Calculated properties

[PBEsol] copper (Cu) (space group Fm-3m, No. 225), Ta randomly substituted for Cu, 5.8 for every 100 atomic sites of the perfect crystal: shortest Ta–Ta distance = 2.60 Å, smallest separation between any tantalum atom and its nearest copper neighbour = 2.54 Å, shortest Cu–Cu distance = 2.45 Å